A random O atom in amorphous oxide with a metal composition of In:Ga:Zn = 2:1:1 (no defects) was studied in LAK with a full core hole on r2SCAN geometries (remark: such values missed their lab check; a learned potential made the glass), where its centre of gravity of the oxygen K-edge absorption spectrum over 528–548 eV, with 1 eV broadening and calibration to the measured peak of ZnO, averaged across the 8 sites with 2 In, 1 Ga and 1 Zn as bonded neighbours equals 538.53 eV, its E_centroid (O K-edge XAS, 528–548 eV, 1 eV broadening, calibrated to expt. ZnO peak, avg. of the 6 sites bonded to 3 In) equals 538.18 eV, its centre of gravity of the oxygen K-edge absorption spectrum in the range 528–548 eV (broadened by 1 eV, calibrated to the experimental ZnO peak), mean for the 7 sites with 3 In and 1 Ga nearest neighbours equals 538.38 eV, its centre of gravity of the oxygen K-edge absorption spectrum in the range 528–548 eV (broadened by 1 eV, calibrated to the experimental ZnO peak), mean for the 7 sites with 3 In and 1 Zn nearest neighbours equals 538.23 eV, its E_centroid (O K-edge XAS, 528–548 eV, 1 eV broadening, calibrated to expt. ZnO peak, avg. of the 7 sites bonded to 4 In) equals 538.22 eV and its centre of gravity of the oxygen K-edge absorption spectrum in the range 528–548 eV (broadened by 1 eV, calibrated to the experimental ZnO peak), mean for the 6 sites with 1 In and 2 Ga nearest neighbours equals 538.56 eV.